Calculated properties

Within PBEsol, Sc$_2$InC MAX phase is found to have an enthalpy of formation of -0.6 eV atom⁻¹. Within r2SCAN+rVV10, Ag$_2$ZnSiTe$_2$Se$_2$ (space group C2, No. 5) is found to have a net magnetic moment μ of 0.0 Bohr magnetons per atom. PbCuO2Cl (space group Cmcm) was studied in r2SCAN+rVV10, where its modulus of rigidity (G) equals 23 GPa and its Young's modulus (Y) equals 61 GPa. Within HSE06, Ga$_{10}$Si$_2$O$_{19}$ (space group Cmc2$_1$, No. 36) is found to have a calculated direct gap E$_g$^dir of 4.16 eV, a calculated band gap including spin-orbit coupling of 4.11 eV, a ρ of 4.77 g/cc and a decomposition energy (negative if stable) of 74 meV atom⁻¹. Th6Mn23-type Y$_6$Fe$_{23}$(100) (space group Fm-3m, No. 225) was studied in r2SCAN (remark: on the Fe side of (100), next to Fe), where its final-state energy for CH$_4$ dissociation onto adjacent sites (r2SCAN) equals -0.20 eV. Within the study of adsorption in HSE06 (starting from r2SCAN's structures), Zn$_3$Ta$_2$O$_8$(110) (space group C2/c, No. 15) is found to have a ΔE$_{ads}$(CO) at the HSE06 level of -0.45 eV. Within r2SCAN, La$_5$Ni$_6$In$_{11}$ (space group Cmmm, No. 65) is found to have a bulk modulus of 80 GPa. Within r2SCAN+rVV10, Mg$_4$Hg$_{11}$NiS$_{16}$ (space group Fmm2, No. 42) is found to have a maximum local magnetic moment of 1.43 μB, a magnetization of 0.00 T and an energy of the lowest non-ferromagnetic order relative to the ferromagnetic state of -2 meV per magnetic atom. Within HSE06, BaY$_2$S$_4$ (space group Pnma, No. 62) is found to have a calculated energy band gap of 2.6 eV. Within r2SCAN+rVV10, ordered Mg$_{0.75}$Hg$_{0.25}$Se (space group P-43m, No. 215) is found to have a Wulff shape elongation of 1, an ECS flatness of 1, an average surface energy of the equilibrium crystal shape of 0.556 J m⁻², a formation energy at a particle size of 5 nm of -1.017 eV atom⁻¹ and a Wulff crystal sphericity of 0.93. Within r2SCAN+U, CaFe(CO$_3$)$_2$ (space group P-1, No. 2) is found to have an enthalpy of formation of -2.1 eV atom⁻¹. Within r2SCAN, YZrB$_4$ (space group Pmmm, No. 47) is found to have a ρ of 5.53 g/cc, a decomposition energy (negative if stable) of 23 meV atom⁻¹, a cohesive energy E$_c$ of 6.59 eV atom⁻¹ and a total density of states (TDOS) at E$_F$ of 0.20 per eV per atom. Within r2SCAN+U, interstitial B in MgRu2O6 (space group P42/mnm) is found to have an E$_b$ of one added B atom of 5.02 eV, a volume change on inserting one B atom of 8.9 Å^3 and a total magnetic moment of the cell with one extra B atom relative to the pristine cell of 1 μB. neodymium stannate(110) (space group Fd-3m, No. 227) was studied in r2SCAN (remark: 4f levels left out), where its IP equals 5.9 eV. Li$_2$Sn$_2$S$_3$ (space group C2/c, No. 15) was studied in HSE06, where its calculated energy band gap equals 0.8 eV. Within PBEsol, MgZrBi (space group P4/nmm) is found to have a ρ of 7.53 g/cc, a decomposition energy (negative if stable) of -85 meV atom⁻¹ and a total density of states (TDOS) at E$_F$ of 0.25 per eV per atom. Within the study of a defect (r2SCAN, against HSE06's band edges), interstitial Si in ZrW2O8 (space group P213) is found to have an E$_{form}$ (mid-gap Fermi level, growth conditions favoring the defect) of 0.87 eV and a ΔE$_f$ of the interstitial (E$_F$ at mid-gap, μ of the pure element) of -3.86 eV. TlAsO$_2$ (space group Cc, No. 9) was studied in HSE06, where its calculated energy band gap equals 3.1 eV. MgTi$_2$O$_4$(10-11) (space group R3m, No. 160) was studied in r2SCAN, where its surface energy γ equals 1.5 J m⁻². Within PET-MAD, anharmonic (SCPH), static frequency at 300 K, on a structure that the potential relaxed and DFT didn't, YBi3O6 (space group R-3) (temperature: 300) is found to have a static ω(Γ) of the lowest optical branch at T = 300 K (SCPH, MLIP) of 43 1/cm. SrV$_4$O$_{10}$ (space group P-1, No. 2) was studied in r2SCAN, where its bulk modulus equals 102 GPa. Within r2SCAN+rVV10, Sn$_3$Te (space group P4/mmm, No. 123) is found to have a modulus of rigidity (G) of 30 GPa and a Young's modulus (Y) of 75 GPa. Within r2SCAN, Hf$_6$CoBi$_2$(10-10) (space group P-62m, No. 189) (remark: on (10−10), next to Hf) is found to have a dissociative adsorption barrier of gas-phase CH$_4$ (r2SCAN) of 0.189 eV, a final-state energy for CH$_4$ dissociation onto adjacent sites (r2SCAN) of -1.22 eV and an E$_{TS}$ for CH$_4$ dissociation in r2SCAN of 0.19 eV. η-manganese(II) nitride(112) was studied in r2SCAN, where its surface energy γ equals 1.5 J m⁻². Fe$_4$AlSi$_3$ (space group R3, No. 146) was studied in r2SCAN, where its calculated energy band gap equals 0.0 eV. KAs$_4$O$_6$(N$_3$) (space group P6/mmm, No. 191) was studied in HSE06, where its calculated direct gap E$_g$^dir equals 4.46 eV, its calculated band gap including spin-orbit coupling equals 4.02 eV, its ρ equals 3.37 g/cc and its decomposition energy (negative if stable) equals 126 meV atom⁻¹. Sc$_2$GeSe$_4$(111) (space group Fd-3m, No. 227) was studied in r2SCAN, where its surface energy γ equals 0.5 J m⁻². Within r2SCAN, HfPtZn$_2$ (space group Fm-3m, No. 225) is found to have an enthalpy of formation of -0.5 eV atom⁻¹. Within r2SCAN, HgBeSe$_2$ (space group I-42d, No. 122) is found to have a bulk modulus of 63 GPa. KLiZnO$_2$ (space group C2/m, No. 12) was studied in derived from HSE06, and from the study of self-trapping (r2SCAN, with the carrier's self-interaction removed), where its calculated E$_g$ − STH level depth equals 2.82 eV. InPaO4 (space group I41/amd) was studied in the study of doping limits (r2SCAN, against HSE06's band edges), where its p-type pinning energy relative to the VBM equals 2.46 eV. Within r2SCAN, Cs$_2$CaTe$_2$(100) (space group Ibam, No. 72) is found to have a surface energy γ of 0.2 J m⁻².